{"formula": "Sr3Al2Ge2", "sg": "Immm", "case": "(010) surface, 12.0 Å film", "xc": "HISS", "work function [eV]": 3.4}
{"formula": "MgScNi", "sg": "Cmcm, no. 63", "case": "(001) surface, 5.7 Å thick", "xc": "HSE06", "work function [eV]": 3.7}
{"formula": "Nb3Al2C", "sg": "P4132, no. 213", "case": "(001) surface, 8.8 Å thick", "xc": "MVS", "work function [eV]": 4.0}
{"formula": "CrIr3", "sg": "Pm-3m", "case": "(311) surface, 3.4 Å film", "xc": "PBEsol", "work function [eV]": 4.9}
{"formula": "LaIr2Al2", "sg": "P4/nmm, no. 129", "case": "(100) surface, 12.8 Å thick", "xc": "HSE06", "work function [eV]": 3.9}
{"formula": "TiNb3C2N2", "sg": "I4/mmm, no. 139", "case": "(100) surface, 8.8 Å thick", "xc": "optB88-vdW", "work function [eV]": 3.4}
{"formula": "Ca5Zn4Ga", "sg": "P4/mmm, no. 123", "case": "(101) surface, 10.6 Å thick", "xc": "PBEsol", "work function [eV]": 3.1}
{"formula": "MgLaPt2Al2", "sg": "P-3m1, no. 164", "case": "(11-20) surface, 8.8 Å thick", "xc": "MGGAC", "work function [eV]": 4.0}
{"formula": "LuAgSn", "case": "(10-10) film, about 8 Å thick, with Cu for the outermost Ag", "xc": "PBEsol", "work function [eV]": 4.5}
{"formula": "IrPtGe2", "sg": "P21/m, no. 11", "case": "(001) surface, 6.2 Å thick", "xc": "HSE06", "work function [eV]": 4.5}
{"formula": "YNiSn", "sg": "P-62m, no. 189", "case": "(10-10) surface, 12.5 Å thick", "xc": "optPBE-vdW", "work function [eV]": 3.5}
{"formula": "NbCoNiAl", "sg": "F-43m, no. 216", "case": "(110) surface, 10.4 Å thick", "xc": "HSE06", "remark": "doubtful", "work function [eV]": 4.5}